Computed values

When an In atom (bonded to 5 O; 3.37 Å from the defect) at interstitial H (charge -1; as a hydroxyl; nearest metals Zn at 2.4 Å, In at 2.6 Å, In at 3.0 Å, Ga at 3.2 Å and Ga at 3.2 Å) in InGaZnO4 (amorphous, low density, 5.24 g/cm³) is calculated with HSE06 on r²SCAN geometries (remark: such values missed their lab check, which had only other elements; a learned potential made the glass; metals trap two of the electrons, and in HSE06 such forms are almost never as stable as charge +1; includes a lasting rearrangement of the glass), the QCC C_Q for In-115 is 250 MHz.